- Sn3Si5Ge8 (R3m, rhombohedral): DFT (LDA) (remark: doubtful: it includes the strain energy of another functional's geometry) formation energy 0.09 eV atom⁻¹
- MgZnHgCl6 (Cm, monoclinic): PET-MAD-S 1.6+D3(BJ) (machine-learned potential) formation energy -1.46 eV atom⁻¹
- MgZnSi2SbP3 (P1): N12 formation energy -0.19 eV atom⁻¹
- Ca2Mn3AgGe4 (C222, orthorhombic): DFT-r2SCAN formation energy -0.42 eV atom⁻¹